Calculated properties

compound	case	functional	work function (6.9 per nm²) [eV]	mean Bader charge per adsorbate (6.9 per nm²) [e]	work function (8.6 per nm²) [eV]	mean Bader charge per adsorbate (8.6 per nm²) [e]	work function (10.3 per nm²) [eV]	mean Bader charge per adsorbate (10.3 per nm²) [e]
adsorbed NH2 on the (100) surface of rhodium	cell cross-section 1.16 nm^2	rev-vdW-DF2	3.06	-0.31	2.71	-0.32	2.73	-0.32